## amorphous SiO2 with a surface OH density of 4.1 nm⁻², band of the antisymmetric C-H stretch of CH2 bonded to two C (2 modes per cell) at the reacting site after the step O-H* + SiMe3(NC4H8) → O-SiMe2(NC4H8)* + CH4, simulation cell of 1.5 nm²
r²SCAN+rVV10 results
remark: such values missed their lab check in r2SCAN+rVV10; one small patch, and a learned potential made the glass; the product may have lower forms
harmonic frequency ω of the band's lowest-frequency mode: 3097 cm^-1
highest harmonic normal-mode frequency within the band: 3103 cm^-1